P63/mmc CuAlO2(11-20) on C2/c Ta2O5(100) / r2SCAN+rVV10 / work of interfacial separation: 1.38 J m-2 / shortest interfacial contact distance: 1.79 Å / dipole-induced potential shift at the interface: -0.373 eV
tetragonal strontium trisulfide (SrS3) (space group P-421m) / DFT (r2SCAN) / shear modulus: 26 GPa / tensile modulus: 64 GPa
Pb(111) on top of Li2O(111) / r2SCAN+rVV10 (remark: this method failed a lab check: work of separation) / work of interfacial separation: 0.348 J m-2
a-SiO2/gallium oxide/a-HfO2 heterostructure / DFT (r2SCAN) (remark: a learned potential made the glass) / threshold voltage shift: 0.137 V / thickness gain: 2.05 Å / formation energy E_f per cation (crystalline oxide reference): 0.316 eV